Calculated properties

film of MnPd (110) on PtSi (101)
functional: r2SCAN+rVV10
work of separation (WoS): 3.29 J/m^2
shortest distance across the interface: 2.49 angstrom
work function of MnPd minus that of PtSi: -0.96 eV

film of PdSb2 (100) on TiC (100)
functional: r2SCAN+rVV10
work of separation (WoS): 0.99 J/m^2
shortest distance across the interface: 2.25 angstrom
work function of PdSb2 minus that of TiC: 0.08 eV

film of BeTe (110) on AgInO2 (01-12)
functional: r2SCAN+rVV10
work of separation (WoS): 0.89 J/m^2
shortest distance across the interface: 1.53 angstrom
interface dipole Δ: 0.58 eV

NiGa/SiGe (001) stack
functional: DFT-r2SCAN
interface energy: 0.71 J/m^2

I41/amd BaCu2O2(101) on Fm-3m MgO(100)
functional: r2SCAN+rVV10
work of separation (WoS): 0.59 J/m^2
shortest distance across the interface: 2.07 angstrom
interface dipole Δ: -1.38 eV

single-layer GaS on a Mo (111) electrode
functional: r2SCAN+rVV10 with HSE06 band edges
remark: the sheet didn't stay whole; this method failed a lab check: a barrier's change between two contacts, against spectra
n-type Schottky barrier height: 1.093 eV
p-type Schottky barrier height: 2.181 eV

C49-TiSi2 on Si(111), with segregated Hf
functional: r2SCAN with HSE06 band edges
remark: this method failed its lab check
n-type Schottky barrier height: 0.46 eV
p-type Schottky barrier height: 0.65 eV

amorphous ScYO3 in contact with GaN
functional: dielectric-dependent PBE0
remark: a learned potential made the glass
calculated dielectric film band gap (E_g): 5.881 eV